Computed values

According to HSE06 on r²SCAN geometries, an O atom (neighbours In at 2.11 Å (which has 5 O), In at 2.23 Å (6 O), In at 2.25 Å (6 O), In at 2.33 Å (4 O); 3.52 Å from the defect) at an O vacancy (charge +1; the missing O was bonded to 3 In; nearest metals In at 2.1 Å, In at 2.3 Å, In at 2.4 Å, Ga at 3.6 Å and Zn at 3.7 Å) in low-density non-crystalline InGaZnO4 (mass density 5.53 g/cm³) (remark: not checked against measurements; a learned potential made the glass; this form is never the stable one in HSE06) has an isotropic ¹⁷O hyperfine constant a_iso of -69.0 MHz, a smallest-magnitude principal value of the ¹⁷O hyperfine tensor of -61.4 MHz, an oxygen-17 principal hyperfine parameter A of intermediate magnitude of -61.6 MHz and a principal value of A(¹⁷O) with the largest magnitude of -84.2 MHz.